Calculated properties

With LAK on r2SCAN geometries, we obtain for a Ga atom (neighbours O at 1.82, 1.84, 1.84 and 1.90 Å; nearest metal In at 3.01 Å; 2.5 Å from the defect) at interstitial H (charge +1; as a hydroxyl; nearest metals Ga at 2.5 Å, Zn at 2.5 Å, Zn at 2.7 Å, Ga at 2.8 Å and Ga at 3.0 Å) in am-InGaZnO4 (remark: such values missed their lab check; a learned potential made the glass; includes a lasting rearrangement of the glass) a C_Q(⁷¹Ga) of 9.9 MHz and an EFG asymmetry parameter η of 0.38.